Li2SbNbO6 (R-3); HSE06; computed lowest direct bandgap: 4.731 eV